PBEsol predicts that the (11-20) facet of CuCaSb [P63/mmc] (4.4 Å thick) has an E_vac − E_CBM of 3.2 eV. MACE-MPA-0 (machine-learned potential) gives Rh4Ni [R-3m] an average volume per atom of 14 Å³/atom.